DFT results

When AgBSe2 (I-42d) is calculated with DFT-HSE06, the mean atomic volume is 19.0 Å³/atom.
When Y2SrBaO5 (P-1) (-1.5% biaxial strain in the (001) plane) is calculated with DFT-r2SCAN, the length of lattice vector a is 6.374 Å, the cell length b is 6.426 Å, the lattice parameter c is 8.233 Å, the ρ is 5.418 g/cm^3, the average distance from each atom to its closest neighbor is 2.308 Å and the minimum first-shell distance around Y is 2.202 Å.
We ran rVV10 on C2H8MgN2O4S2 (P2_1/c) (at 2 GPa) and found that its theoretical electronic band gap is 3.82 eV.
We ran optB88-vdW on Mn3GeSn2 (P6/mmm) (spins alternating (0001) planes) (remark: doubtful: it includes the strain energy of another functional's geometry) and found that its total energy relative to the ferromagnetically initialized calculation is 22.61 meV per Mn atom.
We ran MACE-MPA-0 (machine-learned potential) on B5PBi2Sb2 (I-4m2) and found that its ΔEf is 0.48 eV atom⁻¹.
When TiZrNi2 (C2/m) (at 2.5 GPa) is calculated with v2-sregTM, the DOS near EF (about ±0.2 eV) is 0.619 states/eV per atom.
We ran PBEsol+SOC on AsTe (Fm-3m) and found that its DOS near EF (about ±0.2 eV) is 0.504 states/eV per atom and its ⟨vF⟩ is 15.16 10⁵ m/s.
We ran vdW-DF-C09 on AlAgGeS4 (I-4) (remark: doubtful) and found that its electron effective mass is 0.88 m_e.